crystal & case & functional & remark & result \\
\hline
non-crystalline TiO$_2$ & reaction Ti-O + HF → Ti-F + H-O of one molecule with one Ti-O bond, for one representative 1.95 Å Ti–O bond, attacked Ti coordinated by 6 O, leaving O by 3 Ti, at 107° and 135° to the breaking bond & PBE0-D3(BJ) on r2SCAN+rVV10 geometries & a learned potential made the glass; the molecule splits at another bond first; the attacked bond doesn't fully break & calculated product-state energy gap of the cell at the Gamma point 4.87 eV \\
a-SiN:H ([H] = 20 at.%, cell composition Si$_{44}$N$_{62}$H$_{26}$) & reaction Si-H + H2 → Si-H + H2 of one molecule with one Si-H bond, a single 1.45 Å bond taken as typical, Si under attack has 1 Si–H and 3 Si–N bonds, leaving H is bonded to 1 Si & PBE0-D3(BJ) on r2SCAN+rVV10 geometries & the glass is a bond-switching model & calculated zone-centre energy gap of the cell prior to the molecule's arrival 5.71 eV; calculated band gap E$_g$ of the simulation cell (Γ point, pre-reactive complex) 5.76 eV; calculated product-state energy gap of the cell at the Gamma point 5.71 eV \\
porous carbon-doped oxide (SiCOH) with a methyl-to-silicon ratio of 2:3 (Si$_{27}$C$_{18}$O$_{45}$H$_{54}$ supercell) & reaction Si-CH3 + H2 → Si-H + CH4 of one molecule with one Si-CH3 bond, for one 1.84 Å Si–C bond selected for low transition-state energy, attacked Si coordinated by 3 O and 1 C, leaving C by 3 H and 1 Si, at 110°, 111° and 111° to the breaking bond & PBE0-D3(BJ) on r2SCAN+rVV10 geometries & the glass is a bond-switching model & calculated zone-centre energy gap of the cell prior to the molecule's arrival 7.70 eV; calculated band gap E$_g$ of the simulation cell (Γ point, pre-reactive complex) 7.77 eV; calculated zone-center band gap of the transition-state supercell 6.13 eV; calculated product-state energy gap of the cell at the Gamma point 7.76 eV \\
a-SiCN:H (39 at.% H, Si$_{36}$N$_{22}$C$_{28}$H$_{54}$) & reaction Si-CH3 + HF → Si-F + CH4 of one molecule with one Si-CH3 bond, for one 1.86 Å Si–C bond selected for low transition-state energy, attacked Si coordinated by 2 N and 2 C, leaving C by 3 H and 1 Si, at 110°, 111° and 112° to the breaking bond & PBE0-D3(BJ) on r2SCAN+rVV10 geometries & the glass is a bond-switching model & calculated zone-centre energy gap of the cell prior to the molecule's arrival 5.39 eV; calculated band gap E$_g$ of the simulation cell (Γ point, pre-reactive complex) 5.43 eV; calculated zone-center band gap of the transition-state supercell 5.41 eV; calculated product-state energy gap of the cell at the Gamma point 5.48 eV \\
non-crystalline Si$_2$N$_2$O & reaction Si-N + NH3 → Si-NH2 + H-N of one molecule with one Si-N bond, one site chosen for a low-lying product: 1.87 Å bond, attacked Si with 1 O and 3 N neighbors, leaving N with 3 Si neighbors, angles to the bond 89° and 153° & r2SCAN+rVV10 & a learned potential made the glass & calculated zone-centre energy gap of the cell prior to the molecule's arrival 3.21 eV; calculated band gap E$_g$ of the simulation cell (Γ point, pre-reactive complex) 3.29 eV; calculated product-state energy gap of the cell at the Gamma point 3.36 eV \\
non-crystalline LaAlO$_3$ & reaction La-O + H2O → La-OH + H-O of one molecule with one La-O bond, one site selected for a low-lying transition state and product, d(La–O) = 2.22 Å, ∠La–O–La = 118° and 127° involving this bond, attacked La with 6 O neighbors, leaving O with 3 La & PBE0-D3(BJ) on r2SCAN+rVV10 geometries & a learned potential made the glass; the molecule falls apart with no barrier; the attacked bond doesn't fully break & calculated product-state energy gap of the cell at the Gamma point 6.17 eV \\
a-SiCN:H (21 at.% H, Si$_{46}$N$_{32}$C$_{26}$H$_{28}$) & reaction Si-H + NH3 → Si-NH2 + H2 of one molecule with one Si-H bond, at a representative 1.49 Å Si–H bond, with the attacked Si coordinated by 1 H, 1 N and 2 C, and the leaving H by 1 Si & PBE0-D3(BJ) on r2SCAN+rVV10 geometries & the glass is a bond-switching model; this glass's gap and easiest reactions may be those of defects; the highest of 2 saddles; a higher saddle may lie on the way & calculated zone-center band gap of the transition-state supercell 3.93 eV \\
non-crystalline GeO$_2$ & reaction Ge-O + H2O → Ge-OH + H-O of one molecule with one Ge-O bond, site selected as typical, Ge–O distance 1.75 Å, first shell of 4 O for the attacked Ge and 2 Ge for the leaving O, Ge–O–Ge = 122° & r2SCAN+rVV10 & a learned potential made the glass; the attacked bond doesn't fully break & calculated zone-center band gap of the transition-state supercell 3.52 eV; calculated product-state energy gap of the cell at the Gamma point 3.41 eV \\
non-crystalline Y$_2$Si$_2$O$_7$ & reaction Y-O + H2O → Y-OH + H-O of one molecule with one Y-O bond, at one 2.26 Å bond picked for a low product, with the attacked Y bonded to 8 O, and the leaving O to 1 Si and 2 Y at angles of 98° and 141° to the bond & r2SCAN+rVV10 & a learned potential made the glass; the attacked bond doesn't fully break & calculated product-state energy gap of the cell at the Gamma point 4.92 eV \\
amorphous SiBCN (hydrogen content 8 at.%, cell composition Si$_{28}$B$_{24}$N$_{54}$C$_8$H$_{10}$) & reaction B-C + H2O → B-OH + H-C of one molecule with one B-C bond, single representative site, B-C length 1.55 Å, attacked B coordination 2 N + 1 C, leaving C coordination 2 B + 2 Si, angles at C of 99, 111 and 118 deg to the bond & PBE0-D3(BJ) on r2SCAN+rVV10 geometries & the glass is a bond-switching model; this glass's gap and easiest reactions may be those of defects & calculated zone-centre energy gap of the cell prior to the molecule's arrival 4.09 eV; calculated band gap E$_g$ of the simulation cell (Γ point, pre-reactive complex) 4.11 eV; calculated zone-center band gap of the transition-state supercell 4.09 eV; calculated product-state energy gap of the cell at the Gamma point 4.08 eV \\
non-crystalline SiO$_2$ & reaction Si-O + CH3OH → Si-OCH3 + H-O of one molecule with one Si-O bond, for cleavage of one 1.64 Å bond selected for a low transition-state energy, where the attacked Si has 4 O neighbors and the departing O has 2 Si neighbors, with an Si–O–Si angle of 128° & PBE0-D3(BJ) on r2SCAN+rVV10 geometries & a learned potential made the glass & calculated zone-centre energy gap of the cell prior to the molecule's arrival 8.24 eV; calculated band gap E$_g$ of the simulation cell (Γ point, pre-reactive complex) 6.58 eV; calculated zone-center band gap of the transition-state supercell 8.10 eV; calculated product-state energy gap of the cell at the Gamma point 7.92 eV \\
borophosphosilicate glass with three B and two P to 14 Si (modelled as Si28B6P4O75) & reaction P-O + H2O → P-OH + H-O of one molecule with one P-O bond, at one 1.57 Å bond picked for a low transition state, with the attacked P bonded to 4 O, and the leaving O to 1 P and 1 Si at an angle of 128° to the bond & PBE0-D3(BJ) on r2SCAN+rVV10 geometries & the glass is a bond-switching model; the highest of 2 saddles; the H passes by way of another atom; a higher saddle may lie on the way & calculated zone-center band gap of the transition-state supercell 7.33 eV \\